InGa5P6 (space group #146); hybrid DFT (HSE06); V/N 21 Å³/atom
CaRhZn5 (space group #123); SevenNet-l3i5 (machine-learned potential); V/N 19 Å³/atom
MgCoGa (space group I4mm), on the lattice of MgRuGa; HISS; calculated E_gap 0.0 eV
AuInTe4 (space group #12); MS-B86bl; E_form -0.1 eV per atom